formula  system  method  remark  result
low-cristobalite SiO<sub>2</sub>(101) carrying 4.9 single (Q³) SiOH groups per 100 Å²  reaction O-Si(SiCl3)Cl2* + OH → O-Si(SiCl3)Cl(OH)* + Cl (ligand's substitution by a radical; following O-H* + Si2Cl6 → O-Si(SiCl3)Cl2* + HCl; the grafted Si is bonded to one O of the surface; SiCl3 = trichlorosilyl), simulation cell of area 1.63 nm²  r2SCAN+rVV10  not checked against measurements  energy of adsorption of the unreacted species (exothermic taken as negative) -0.27 eV; reaction energy with reactants and products at infinite separation -0.75 eV; reaction energy from separated reactants to separated products at the most favorable site found -0.99 eV; ΔE (separated reactants → adsorbed products, before desorption) -1.08 eV; desorption energy of the gaseous byproduct 0.33 eV
H-terminated Ge(110) (one H per surface Ge atom)  etch step (*Ge)(*GeH)GeI2 + HI(g) → (*Ge)GeI3 + *GeH2 (HI breaking the Ge-Ge chain bond; once the site has reacted with 1 HI), in-plane cell area of 1.36 nm²  r2SCAN+rVV10  not checked against measurements  adsorption energy of the pre-reaction complex (negative if exothermic) -0.26 eV
silicon (100) surface in the 2×1 reconstruction with one fluorine atom at each end of every dimer  etch step Br2(g) → Br (on a further Si) + Br (on a further Si), with the surface's Si-Si parted (the first reaction of Br2 near the Si-Si back bond of (*Si)SiF3; once the site has reacted with 2 F2), in-plane cell area of 1.18 nm²  HSE06-D3(BJ)//r2SCAN+rVV10  not checked against measurements  adsorption energy of the pre-reaction complex (negative if exothermic) -0.27 eV; E(product) − E(separated reactants) -2.76 eV